Simulation summary

compound  space group  functional  result
Pd8GeP2  C2/m  r²SCAN  imaginary part of the interband dielectric function at 0.5 eV 52; imaginary part of the interband dielectric function at 0.75 eV 30; imaginary part of the interband dielectric function at 1 eV 28; imaginary part of the interband dielectric function at 1.25 eV 26; imaginary part of the interband dielectric function at 1.5 eV 22; imaginary part of the interband dielectric function at 2 eV 19
Sn5Ni2La4  C2/m  r²SCAN  imaginary part of the interband dielectric function at 3 eV 14; imaginary part of the interband dielectric function at 5 eV 7.9
BiNi4Sb12  Im-3  r²SCAN  imaginary part of the interband dielectric function at 0.5 eV 130; imaginary part of the interband dielectric function at 0.75 eV 61; imaginary part of the interband dielectric function at 1 eV 38; imaginary part of the interband dielectric function at 1.25 eV 32; imaginary part of the interband dielectric function at 1.5 eV 35; imaginary part of the interband dielectric function at 2 eV 28
Au4MgCa2Sr  R-3m  r²SCAN  imaginary part of the interband dielectric function at 3 eV 6.9; imaginary part of the interband dielectric function at 5 eV 4.1
CaLa4Bi5  Immm  r2SCAN+rVV10  imaginary part of the interband dielectric function at 0.5 eV 20; imaginary part of the interband dielectric function at 0.75 eV 14; imaginary part of the interband dielectric function at 1 eV 12; imaginary part of the interband dielectric function at 1.25 eV 11; imaginary part of the interband dielectric function at 1.5 eV 9.4; imaginary part of the interband dielectric function at 2 eV 7.9
Ru2LaSiC  Cmcm  r²SCAN  imaginary part of the interband dielectric function at 3 eV 17; imaginary part of the interband dielectric function at 5 eV 8.1
CdAg2K3Cl9  P-3m1  r2SCAN+rVV10  imaginary part of the interband dielectric function at 3 eV 0.06; imaginary part of the interband dielectric function at 5 eV 0.98
BiGa3Au4Ba2  P-4m2  r²SCAN  imaginary part of the interband dielectric function at 3 eV 7.5; imaginary part of the interband dielectric function at 5 eV 6.8
Pd12Hf3Mg  P4/mmm  r²SCAN  imaginary part of the interband dielectric function at 0.5 eV 31; imaginary part of the interband dielectric function at 0.75 eV 13; imaginary part of the interband dielectric function at 1 eV 6.6; imaginary part of the interband dielectric function at 1.25 eV 9.1; imaginary part of the interband dielectric function at 1.5 eV 14; imaginary part of the interband dielectric function at 2 eV 32
NiSrSi2  R-3m  r²SCAN  imaginary part of the interband dielectric function at 0.5 eV 14; imaginary part of the interband dielectric function at 0.75 eV 14; imaginary part of the interband dielectric function at 1 eV 13; imaginary part of the interband dielectric function at 1.25 eV 13; imaginary part of the interband dielectric function at 1.5 eV 11; imaginary part of the interband dielectric function at 2 eV 9.5
La2Rh4Ge3Bi  P-4m2  r²SCAN  imaginary part of the interband dielectric function at 3 eV 11; imaginary part of the interband dielectric function at 5 eV 9.6
Hf3Ag3S8  R-3m  r²SCAN  imaginary part of the interband dielectric function at 0.5 eV 8.7; imaginary part of the interband dielectric function at 0.75 eV 2.5; imaginary part of the interband dielectric function at 1 eV 2.3; imaginary part of the interband dielectric function at 1.25 eV 2.6; imaginary part of the interband dielectric function at 1.5 eV 2.2; imaginary part of the interband dielectric function at 2 eV 3.5
Y3Mg3CuZn2  P-62m  r²SCAN  imaginary part of the interband dielectric function at 3 eV 7.3; imaginary part of the interband dielectric function at 5 eV 6.7
rubidium monophosphide  Pnma  r2SCAN+rVV10  imaginary part of the interband dielectric function at 3 eV 1.2; imaginary part of the interband dielectric function at 5 eV 4.1
ZnNi2Y  P63/mmc  r²SCAN  imaginary part of the interband dielectric function at 3 eV 9.9; imaginary part of the interband dielectric function at 5 eV 5.1
SrCu3In3  Pmmn  r²SCAN  imaginary part of the interband dielectric function at 0.5 eV 105; imaginary part of the interband dielectric function at 0.75 eV 71; imaginary part of the interband dielectric function at 1 eV 53; imaginary part of the interband dielectric function at 1.25 eV 38; imaginary part of the interband dielectric function at 1.5 eV 25; imaginary part of the interband dielectric function at 2 eV 12
InPd6Y  P4/mmm  r²SCAN  imaginary part of the interband dielectric function at 0.5 eV 35; imaginary part of the interband dielectric function at 0.75 eV 38; imaginary part of the interband dielectric function at 1 eV 27; imaginary part of the interband dielectric function at 1.25 eV 30; imaginary part of the interband dielectric function at 1.5 eV 23; imaginary part of the interband dielectric function at 2 eV 25
Hf4Co2AsP  Pm  r²SCAN  imaginary part of the interband dielectric function at 0.5 eV 47; imaginary part of the interband dielectric function at 0.75 eV 33; imaginary part of the interband dielectric function at 1 eV 31; imaginary part of the interband dielectric function at 1.25 eV 25; imaginary part of the interband dielectric function at 1.5 eV 20; imaginary part of the interband dielectric function at 2 eV 16
Zn4AgY  F-43m  r²SCAN  imaginary part of the interband dielectric function at 3 eV 12; imaginary part of the interband dielectric function at 5 eV 5.3
AuAgCa4N2  Amm2  r²SCAN  imaginary part of the interband dielectric function at 0.5 eV 27; imaginary part of the interband dielectric function at 0.75 eV 3.7; imaginary part of the interband dielectric function at 1 eV 1.6; imaginary part of the interband dielectric function at 1.25 eV 6.3; imaginary part of the interband dielectric function at 1.5 eV 16; imaginary part of the interband dielectric function at 2 eV 15
Ga2HgLi8  R-3m  r²SCAN  imaginary part of the interband dielectric function at 3 eV 3.9; imaginary part of the interband dielectric function at 5 eV 3.5
RhZnSr3O6  R-3c  r²SCAN  imaginary part of the interband dielectric function at 3 eV 0.23; imaginary part of the interband dielectric function at 5 eV 5.7
Mg4Ag5Sn  P4/mmm  r²SCAN  imaginary part of the interband dielectric function at 0.5 eV 128; imaginary part of the interband dielectric function at 0.75 eV 64; imaginary part of the interband dielectric function at 1 eV 32; imaginary part of the interband dielectric function at 1.25 eV 26; imaginary part of the interband dielectric function at 1.5 eV 30; imaginary part of the interband dielectric function at 2 eV 21
PtRhCo6  P-6m2  r²SCAN  imaginary part of the interband dielectric function at 0.5 eV 62; imaginary part of the interband dielectric function at 0.75 eV 30; imaginary part of the interband dielectric function at 1 eV 26; imaginary part of the interband dielectric function at 1.25 eV 35; imaginary part of the interband dielectric function at 1.5 eV 51; imaginary part of the interband dielectric function at 2 eV 41
Mg2ZnAl3  Cm  r²SCAN  imaginary part of the interband dielectric function at 0.5 eV 16; imaginary part of the interband dielectric function at 0.75 eV 22; imaginary part of the interband dielectric function at 1 eV 32; imaginary part of the interband dielectric function at 1.25 eV 36; imaginary part of the interband dielectric function at 1.5 eV 57; imaginary part of the interband dielectric function at 2 eV 57
Sc3Ni8Ga  R3m  r²SCAN  imaginary part of the interband dielectric function at 3 eV 13; imaginary part of the interband dielectric function at 5 eV 9.0
BaCa2Mg2  P4/mbm  r²SCAN  imaginary part of the interband dielectric function at 3 eV 5.9; imaginary part of the interband dielectric function at 5 eV 2.1
Ag6S2F  C2/m  r²SCAN  imaginary part of the interband dielectric function at 0.5 eV 1.0; imaginary part of the interband dielectric function at 0.75 eV 1.4; imaginary part of the interband dielectric function at 1 eV 4.1; imaginary part of the interband dielectric function at 1.25 eV 5.6; imaginary part of the interband dielectric function at 1.5 eV 7.9; imaginary part of the interband dielectric function at 2 eV 7.0
Ta3Ti2Ge3  P63/mcm  r²SCAN  imaginary part of the interband dielectric function at 3 eV 14; imaginary part of the interband dielectric function at 5 eV 11
NiThI  C2/m  r2SCAN+rVV10  imaginary part of the interband dielectric function at 0.5 eV 17; imaginary part of the interband dielectric function at 0.75 eV 17; imaginary part of the interband dielectric function at 1 eV 13; imaginary part of the interband dielectric function at 1.25 eV 7.9; imaginary part of the interband dielectric function at 1.5 eV 6.4; imaginary part of the interband dielectric function at 2 eV 6.9
Ti6O  Cmmm  r²SCAN  imaginary part of the interband dielectric function at 0.5 eV 50; imaginary part of the interband dielectric function at 0.75 eV 38; imaginary part of the interband dielectric function at 1 eV 34; imaginary part of the interband dielectric function at 1.25 eV 30; imaginary part of the interband dielectric function at 1.5 eV 29; imaginary part of the interband dielectric function at 2 eV 30
Pt2CoZr6  Amm2  r²SCAN  imaginary part of the interband dielectric function at 0.5 eV 109; imaginary part of the interband dielectric function at 0.75 eV 75; imaginary part of the interband dielectric function at 1 eV 57; imaginary part of the interband dielectric function at 1.25 eV 36; imaginary part of the interband dielectric function at 1.5 eV 26; imaginary part of the interband dielectric function at 2 eV 22